Calculated properties

r²SCAN predicts that Ta₂O₅ (tantalum(V) oxide) (Pbam, orthorhombic) (remark: without LO-TO splitting) has a highest-frequency Γ mode without LO–TO splitting of 1021 cm-1.